DFT results

HSE06 gives B_Ga in α-gallium oxide (charge +4, B relaxed off the site) (remark: rough, as an atom is too loosely held to be harmonic) an on-site force constant of B along the softest direction of 18.0 eV/Å², a middle eigenvalue of the on-site force-constant matrix of B of 34.3 eV/Å² and an on-site spring constant k_max of boron in the direction of greatest stiffness of 44.3 eV/Å².